Simulation summary

We ran DFT (PBEsol) on AgAl3As2Te2 (P-4m2, no. 115) (remark: doubtful) and found that its ε_∞ (isotropic average) is 9.566 and its long-wavelength refractive index n_∞ averaged over polarisation directions is 3.093.

When orthorhombic BaSi2 (Pnma) (+1.5% uniaxial strain along [001]) is calculated with DFT (r2SCAN) (remark: doubtful), the ε_∞ (isotropic average) is 10.17 and the long-wavelength refractive index n_∞ averaged over polarisation directions is 3.188.

When ZnGaNO (Pca2_1, no. 29) is calculated with AK13, the ε_∞ (isotropic average) is 4.427 and the long-wavelength refractive index n_∞ averaged over polarisation directions is 2.104.

We ran DFT (PBEsol) on NaLiSrBr4 (Cm) and found that its ε_∞ (isotropic average) is 2.965 and its long-wavelength refractive index n_∞ averaged over polarisation directions is 1.722.

When La3NOSeS (Cm, no. 8) is calculated with DFT (r2SCAN), the ε_∞ (isotropic average) is 5.823 and the long-wavelength refractive index n_∞ averaged over polarisation directions is 2.413.

When wurtzite GaP (P63mc) (+1.5% biaxial strain in the (10-10) plane, other dimensions held) is calculated with DFT (PBEsol) (remark: doubtful), the ε_∞ (isotropic average) is 10.60 and the long-wavelength refractive index n_∞ averaged over polarisation directions is 3.256. In the lab, unstrained GaP (F-43m) shows an electronic permittivity of 9.08. In the lab, unstrained GaP (zinc blende, F-43m) shows a refractive index of 3.452 (at 545 nm).

When Mg2SnGeAs3P (P1, no. 1) is calculated with DFT (r2SCAN), the ε_∞ (isotropic average) is 9.462 and the long-wavelength refractive index n_∞ averaged over polarisation directions is 3.076.

When Cu2ZnSiS2Se2 (Fmm2, no. 42) is calculated with DFT (PBEsol) (remark: doubtful), the ε_∞ (isotropic average) is 8.873, the direction-averaged lattice contribution to the thermal conductivity at 300 K is 6.544 W m-1 K-1, the κ_l,avg (300 K, no isotope scattering) is 6.648 W m-1 K-1 and the long-wavelength refractive index n_∞ averaged over polarisation directions is 2.979.

When RbAuS2 (P4/mbm, no. 127) is calculated with DFT (PBEsol), the ε_∞ (isotropic average) is 6.317 and the long-wavelength refractive index n_∞ averaged over polarisation directions is 2.513.

We ran DFT (r2SCAN) on SiGe3N4 (Pm, no. 6) and found that its ε_∞ (isotropic average) is 5.617 and its long-wavelength refractive index n_∞ averaged over polarisation directions is 2.370.

When Bi4O7 (P-1, no. 2) (+3% biaxial strain in the (100) plane, other dimensions held) is calculated with DFT (PBEsol) (remark: doubtful), the ε_∞ (isotropic average) is 7.018 and the long-wavelength refractive index n_∞ averaged over polarisation directions is 2.649.

When Na2TlBiI6 (R3, no. 146) is calculated with r2SCAN+D4, the ε_∞ (isotropic average) is 4.595 and the long-wavelength refractive index n_∞ averaged over polarisation directions is 2.144.

When Mg3Zn2S5 (C2/m) is calculated with r2SCAN+D4, the ε_∞ (isotropic average) is 6.123 and the long-wavelength refractive index n_∞ averaged over polarisation directions is 2.475.

We ran DFT (r2SCAN) on Na2LiInBr6 (R3, no. 146) and found that its ε_∞ (isotropic average) is 2.991, its long-wavelength refractive index n_∞ averaged over polarisation directions is 1.730 and its double refraction (n_e − n_o) is -0.081.

We ran DFT (PBEsol) on HfZrGe2O8 (I-4m2, no. 119) and found that its ε_∞ (isotropic average) is 4.446, its long-wavelength refractive index n_∞ averaged over polarisation directions is 2.108 and its double refraction (n_e − n_o) is 0.118.

We ran DFT (PBEsol) on KNaTeBr4Cl2 (C2, no. 5) and found that its ε_∞ (isotropic average) is 3.384 and its long-wavelength refractive index n_∞ averaged over polarisation directions is 1.839.